Compound & Space group & System & Theory & Result \\
\hline
Ti$_{2}$CF$_{2}$ & - & neutral Ti vacancy defect (VTi) in a sheet, 45 atoms/cell & r2SCAN+D3(BJ)-ATM & electronic density of states near the Fermi level (within about 0.4 eV) 0.301 states/eV per atom \\
Heusler NbCo$_{2}$Al & - & Cd-for-Co substitution (CdCo), 25% Cd substitution & DFT (LDA) & electronic density of states near the Fermi level (within about 0.4 eV) 0.784 states/eV per atom; spin polarization P close to the Fermi level -12.64 %; net spin magnetisation per cell 1.522 Bohr magnetons; largest local magnetic moment (spin contribution) 0.786 Bohr magnetons \\
monoclinic Ta$_{4}$MoVC$_{6}$ (100) & C2/m, #12 & 9.3 Å thick film & SG4 & work function 4.00 eV \\
rhombohedral LaPdAg$_{2}$In$_{4}$ & R$\bar{3}$m, #166 & - & DFT-r2SCAN & unit cell dimension a 4.671 angstrom; cell length c 28.59 angstrom \\